First-principles data

- NaLi2CaAlSiN4 (space group Pc): DD-r2SCANH calculated bandgap energy 5.6 eV
- Ba3Sr3Ga2N6 (space group P-6): r2SCAN calculated bandgap energy 0.6 eV
- monoclinic FeAsO4 (space group P2_1/c): HSE06 calculated bandgap energy 4.2 eV
- BiRh2Te3 (space group P-3m1): r2SCAN+D4 calculated bandgap energy 0.0 eV
- alpha-NaAlO2 (space group R-3m): HSE06 calculated bandgap energy 6.9 eV
- Lu2W3O12 (space group R-3c), start: r²SCAN: GW (G0W0@r2SCAN) calculated bandgap energy 7.6 eV
- K3GdBr6 (space group P2_1/c): HSE06 calculated bandgap energy 5.6 eV
- In2TeS2 (space group I41md): HSEsol calculated bandgap energy 2.5 eV
- rock-salt CdTe (space group Fm-3m): HSE06 calculated bandgap energy 0.0 eV; vs experimental value: CdTe (cubic, F-43m): band gap 1.45 eV
- Ti2PbB2 (space group P-6m2): PBEsol calculated bandgap energy 0.0 eV
- Ba3Ag2O5 (space group Immm): HSE06 calculated bandgap energy 0.0 eV
- SrLu2HfS6 (space group C2/m): r2SCAN+rVV10 calculated bandgap energy 2.4 eV
- irarsite (IrAsS) (space group P2_13): r2SCAN+rVV10 calculated bandgap energy 1.8 eV
- BeSiN2 (space group Pmc2_1): HSE06 calculated bandgap energy 6.4 eV
- Ca2LaMoO5N (space group Cmc2_1): HSE06 calculated bandgap energy 4.4 eV
- Sn2Mo3O8 (space group R3m): HSE06 calculated bandgap energy 2.1 eV